Simulation summary

ωB97M-V//ωB97X-D3(BJ) predicts that gaseous As(SiMe3)Cl2 (name: dichloro(trimethylsilyl)arsine) has a change in cation energy upon geometry optimization from the neutral structure of -0.53 eV.
LAK + Boltzmann transport with a constant mean free path predicts that Rb2Hg7 (space group P-3m1) (r2SCAN structure) (remark: the same calculation in r2SCAN missed its lab check) has a 295 K Hall concentration (unsigned, from the mean Hall coefficient) of 1.84 ×10²² cm⁻³ and a Hall mobility at 295 K divided by the mean free path in nm of 1.07 cm²/(V s).
DFT (LDA) predicts that perovskite-type SrTiO3 in which barium replaces 3 of the strontium atoms in 4 formula units (lowest arrangement found, (110) film at -2% biaxial strain, space group Pmm2) (remark: not checked against measurements; for one orientation of the dopants) has a total-energy difference (strained minus stress-free cell) of 54.6 meV per formula unit and an average in-plane normal stress (positive in tension) of -8.0 GPa.
DFT-r2SCAN predicts that an In vacancy with added 3 H near the interface of amorphous HfO2 on amorphous In3GaZn2O8 (3.2 Å into the amorphous In3GaZn2O8 from interface 1) (remark: one site in one model; includes a wider rearrangement of the stack; a broken-symmetry spin state; not checked against measurements) has an energy released on binding 3 free H atoms at constant charge +2 of 13.20 eV.
PBEsol ΔSCF on r2SCAN+rVV10 geometries gives an F atom (in C5H3F6O2; bonded to C; one of 6 alike) of reacted hexafluoroacetylacetone (enol) (turned into C5H3F6O2 (with H from the slab, on Si)) on Si0.5Ge0.5(100)-(2×1) with the dangling bond of every dimer atom saturated by one H (coverage 0.82 per nm²) (remark: its lab check passed, but had no case like this; one random arrangement of the alloy; other products may be lower) an E_B(F 1s) (adsorbate-free surface E_vac = 0, calibrated to one experimental line) of 692.74 eV.
harmonic transition-state theory on r2SCAN+rVV10//rev-vdW-DF2 predicts that the decomposition of surface-bound CoH(PF3)2 to surface-bound Co(PF3)2 and hydrogen adatom on Co(0001) (remark: the same calculation in rev-vdW-DF2 missed its lab check on barriers; a bond is so stretched that an adsorbate may be little more than its pieces; a ligand is bound by another atom than usual) has a log10 of the reverse rate coefficient in s⁻¹ per surface site at 300 °C, for unit coverages of the reacting species of 5.4.
RPBE ΔSCF on r2SCAN+rVV10 geometries gives a C atom (bonded to 3 H and Si; C-Si 1.86 Å; one of 5 alike) of intact adsorbed SiMe3(NHSiMe3) on clean Rh(111) surface (coverage 1.01 per nm²) (remark: its lab check passed, but had no case like this; at best metastable, as a reacted form is lower) an E_B(C 1s) (E_F = 0, calibrated to one experimental line) of 283.79 eV.
scalar-relativistic LDA gives an isolated system of one neutral indium atom and one neutral antimony atom (lowest electronic state found, classical scattering by the repulsive part of the potential, by centre-of-mass energy) (remark: not checked against measurements) a MTCS at 100 eV of 5.38 Å², a MTCS at 300 eV of 3.56 Å², a MTCS at 1000 eV of 2.04 Å² and a MTCS at 3000 eV of 1.10 Å².
DFT-r2SCAN gives Te-site I at the (111) ISF in CdTe (space group F-43m) (charge +1) (remark: not checked against measurements) a dopant segregation energy at the site closest to the fault plane, taken from the side of the polar fault with the lower dopant energy, negative values meaning segregation is favored of -0.004 eV and a minimum segregation energy over sites near the planar fault, for the side of the polar fault on which the defect has the lower energy, negative if bound to the fault of -0.007 eV.
r2SCAN with HSE06 band edges gives Mg at a substitutional site (Mg_C) in diamond (C) a ZPL energy for electron capture by the 0 charge state of 3.05 eV, a d_FC (electron capture, initial charge state 0) of 0.04 eV and an emission FWHM at 300 K for electron capture in charge state 0 of 0.11 eV.
ωB97M-V//ωB97X-D3(BJ) gives the gas-phase dissociation SnH3(iPr) → SnH2(iPr) + H (remark: not checked against measurements) a BDE(0 K) of 3.21 eV.
transition-state theory on r2SCAN+rVV10 gives the reaction OMe* → O* + CH3* (ligand's decomposition on a metal; following MeOH → OMe* + H) on Mo(110) clean surface (1.12 nm² cell) (remark: a structure isn't fully relaxed) a common logarithm of the reaction rate constant over the barrier (s⁻¹) at T = 100 °C of -2.6, a common logarithm of the reaction rate constant over the barrier (s⁻¹) at T = 200 °C of 0.8, a common logarithm of the reaction rate constant over the barrier (s⁻¹) at T = 300 °C of 3.0 and a common logarithm of the reaction rate constant over the barrier (s⁻¹) at T = 400 °C of 4.6.
scalar-relativistic r2SCAN gives an isolated system of one neutral fluorine atom and one neutral lead atom (lowest electronic state found) an energy of the HOMO with the atoms 1.2 Å apart of -3.37 eV, an energy of the HOMO with the atoms 1.3 Å apart of -3.26 eV, an energy of the HOMO with the atoms 1.4 Å apart of -3.26 eV, an energy of the HOMO with the atoms 1.5 Å apart of -3.34 eV, an energy of the HOMO with the atoms 1.6 Å apart of -3.45 eV and an energy of the HOMO with the atoms 1.8 Å apart of -3.73 eV.
r2SCAN+rVV10 on rev-vdW-DF2 geometries predicts that an ordered monolayer of the phosphonic acid C12H27O3P (R-PO(OH)2 → RPO3H* + H*, R = dodecyl, H* on a surface anion) on bare (-111)-oriented monoclinic HfO2 surface (4.58 molecules per nm², 2 per cell) (remark: not checked against measurements; a proton has passed between the heads, so the equation gives their average form) has an energy of reaction per attached molecule starting from the unfunctionalised substrate and the gas (negative if downhill) of -3.83 eV.
DFT-r2SCAN predicts that Cu substituting for Ru at the metastable form of the coincidence interface of RuAl(110) with O-terminated α-quartz SiO2(0001) (substituting for Ru 0.6 Å from the interface plane, one solute atom per 1.26 nm², matched at 10:6 surface cells, rotated by 0°, SiO2 strained by 1.1% and -1%) (remark: not checked against measurements; an idealized interface, with no sites tried inside the SiO2; the partner has distorted; the clean interface may be only metastable; the host has moments that may be an artifact; the interface was relaxed in a higher electronic state) has a solute segregation energy, referenced to a substitutional site in bulk RuAl (negative values favour segregation) of -0.78 eV.
CCSD(T)//PBE0-D3(BJ) predicts that the gas-phase reaction BCl2(OiPr) → BHCl2 + Me2CO (remark: not checked against measurements) has an enthalpy of activation at 298 K (one step) of 216.6 kJ/mol.
DFT-r2SCAN gives interstitial N solute at the symmetric tilt grain boundary of C11b WSi2 with boundary plane (112) and tilt axis [1-10] (one solute atom per 0.82 nm²) (remark: not checked against measurements) a Rice-Wang strengthening energy per solute atom (positive = strengthening, negative = embrittling), solute left at its as-cleaved site of -2.05 eV, a W_sep(segregated) − W_sep(clean), as-cleaved solute position of -0.40 J/m² and a free-surface segregation energy from an interstitial site in bulk WSi2 (negative if bound), solute left where the cleavage finds it of -3.59 eV.
DFT-PBEsol gives Sc:HfO2 in the non-polar Pbcn phase, with Sc on 6.25% of cation sites and compensating V_O on 1.56% of O sites (stress-free, one quasi-random Hf30Sc2O63 cell) (remark: not checked against measurements) a calculated energy band gap (counting any defect levels) of 3.9 eV.
RPBE ΔSCF on r2SCAN+rVV10 geometries predicts that an Al atom (bonded to C and 2 Cl, and to 2 Ru and Al of the surface) of intact adsorbed AlMeCl2 on bare RuAl(110) (coverage 1.00 per nm²) (remark: not checked against measurements; at best metastable, as a reacted form is lower) has a core-level Al 2p3/2 binding-energy shift (relative to Al bonded to C and 2 Cl in gaseous AlMeCl2, after adding the adsorbate-free surface's work function) of -3.57 eV.
rev-vdW-DF2//r2SCAN+rVV10 gives the ligand transfer F* + TiCl4 → Cl* + TiFCl3, which hands Cl to a top Zr atom (originally bonded to 6 F) on β-ZrF4(100) (1.54 nm² cell) (remark: not checked against measurements) a reactant adsorption energy before reaction (negative means binding) of -0.54 eV, an overall reaction energy, separated reactants to separated products of 0.07 eV, a reaction energy before product desorption, relative to the separated reactants of -0.22 eV and an E_des(product) of 0.29 eV.
r2SCAN+rVV10//rev-vdW-DF2 gives the decomposition of surface-bound SiCl(CH3)2 to surface-bound Si(CH3)2 and chlorine adatom on Ni(111) (remark: not checked against measurements) a reaction energy with each species adsorbed separately of -0.52 eV.
RPBE ΔSCF on r2SCAN+rVV10 geometries predicts that a Si atom (in H4NSi3; bonded to 2 H and N, and to Ru of the surface) of reacted trisilylamine (split into H4NSi3 (on O and Ru) and 5 × H (on Ru)) on Ru(0001) slab with an ordered (2×2) overlayer of O adatoms in threefold hcp positions (¼ monolayer) (coverage 0.99 per nm²) (remark: not checked against measurements; other products may be lower) has a vacuum-referenced Si 2p3/2 BE shift (adsorbate-free substrate's work function added) from the gas-phase SiH3(NSi2H6) value for Si with bonds to 3 H and N of -2.38 eV.
DFT-r2SCAN predicts that a vacancy of O in β-Ga2O3 (space group C2/m) (on the O site with 3 Ga neighbours at a mean 1.91 Å, net spin 1 μB at charge +1 and 0 μB at charge 0, in a metastable form at charge 0) (remark: one charge is never the lowest (negative U)) has a mass-weighted displacement ΔQ between charge states +1 and 0 of 3.85 amu^½ Å and a largest single-atom relaxation between charge states +1 and 0 of 0.31 Å.
r2SCAN ΔSCF on r2SCAN+rVV10 geometries predicts that a Cl atom (bonded to Mo; Cl-Mo 2.30 Å; one of 2 alike) of intact adsorbed MoOCl4 on amorphous SiO2 after drying, with 1.4 free OH/nm² and exposed, strained Si centers (coverage 0.69 per nm²) (remark: its lab check passed, but had no case like this; one small patch, and a learned potential made the glass; the surface is metastable, as it has a lower form; at best metastable, as a reacted form is lower; less sure, as electrons probably drifted into a level that the hole pulls down) has an E_B(Cl 2p3/2) (adsorbate-free surface E_vac = 0, calibrated to one experimental line) of 205.46 eV.
HISS predicts that Ti on Ge's site in diamond-cubic Ge (space group Fd-3m) (net spin 1 μB at charge -1 and 2 μB at charge -2, in a metastable form at charge -1) (remark: it has rearranged away from the named sites; a lower state was found; this level is far from its measurements; such values missed their lab check) has an E_opt (vertical), electron photoionization to the conduction band from charge -2 of 0.10 eV and a vertical emission energy for radiative hole capture at charge state -2 of 0.96 eV.
RPBE + defect scattering theory gives off-center H on Si's site in TiSi2 (space group Fddd) (with a the shortest axis and c the longest) (remark: not checked against measurements) an average residual resistivity per at.% over crystal directions, dilute limit of 26.9 μΩ cm per at.%.
DFT-r2SCAN predicts that a Zn atom (with a share of the trapped electrons; neighbours O at 1.99, 1.99 and 2.01 Å; nearest metal Zn at 2.64 Å; 1.71 Å from the defect) at an O vacancy (charge 0; the missing O was bonded to 4 Zn; nearest metals Zn at 1.7 Å, Zn at 1.8 Å, Zn at 2.0 Å, Zn at 2.1 Å and Zn at 2.8 Å) in non-crystalline In–Ga–Zn oxide with [In]:[Ga]:[Zn] = 1:1:4 (remark: not checked against measurements; a learned potential made the glass; with the core hole its sign may differ) has an initial-state chemical shift of the Zn 1s binding energy from its mean in the defect-free film of 0.81 eV and an initial-state contribution to the Zn 1s binding energy shift, referenced to the same atom with no defect present of 1.01 eV.
DFT-r2SCAN predicts that B-substituted wurtzite AlN (16.7% cation-site substitution) ((0001) film at +1% biaxial strain, one quasi-random Al40B8N48 cell) (remark: not checked against measurements) has a static dielectric tensor component ε_11 = ε_22 at constant strain (3 ∥ c) of 9.27 and a κ_33 (static, fixed strain) of 10.13.
LC-ωPBE-D3(BJ)/SMD//B3LYP-D4 with no outer waters and a literature proton hydration energy gives the ionization of aqueous C4H6O4 to C4H5O4⁻ and H⁺ (ligand, in any protonation state: succinate) (remark: the same calculation in ωB97M-V/SMD missed its lab check; the method's mean absolute error on like measurements is 3.8 log units) a pKa value at 25 °C of 8.4.
r2SCAN+rVV10 gives the reaction Si-CH3 + NH3 → Si-NH2 + CH4 of one molecule with one Si-CH3 bond in Si27C18O45H54 model of porous organosilicate glass (SiCOH) with two methyls for every three silicon atoms (at one 1.84 Å bond picked for a low transition state and for a low product, with the attacked Si bonded to 3 O and 1 C, and the leaving C to 3 H and 1 Si at angles of 111°, 111° and 111° to the bond) (remark: not checked against measurements; the glass is a bond-switching model) an energy of the molecular precursor state relative to the gas-phase molecule plus the empty glass of -0.39 eV.
DFT-r2SCAN gives tetragonal (P42/nmc) HfO2 with Ca on 6.25% of the cation sites and compensating vacancies on 3.12% of the O sites (clamped to the polar phase's (001) plane at 0% biaxial strain, in its own lowest orientation, one quasi-random Hf30Ca2O62 cell) (remark: the same calculation in r2SCAN+rVV10 missed its lab check; the tetragonal cell is distorted, and is tetragonal only on average) a one third of the trace of the static dielectric tensor at fixed strain of 26.9, a static κ normal to the film at fixed strain, in-plane fourfold axis of 28.1, a lowest principal clamped static permittivity ε^S of 23.0, an intermediate principal static dielectric constant at constant strain of 27.4 and a maximum principal value of the clamped static dielectric tensor (constant strain) of 30.4.
r2SCAN ΔSCF predicts that an In atom (with a share of the trapped electrons; neighbours O at 2.09, 2.10, 2.30 and 2.31 Å; nearest metal In at 2.74 Å; 2.71 Å from the defect) at interstitial H (charge -1; as a hydroxyl; nearest metals Zn at 2.5 Å, In at 2.7 Å, In at 2.7 Å, Zn at 3.1 Å and In at 3.3 Å) in amorphous InGaZnO4 of low density (5.24 g/cm³) (remark: not checked against measurements; a learned potential made the glass; it may ionize in a larger cell; metals trap two of the electrons, and in HSE06 such forms are almost never as stable as charge +1; includes a lasting rearrangement of the glass; without the cell's charged background, about 0.2 eV higher per unit of positive charge) has a ΔE_B(In 3d) with respect to the pristine-film In average of -0.91 eV.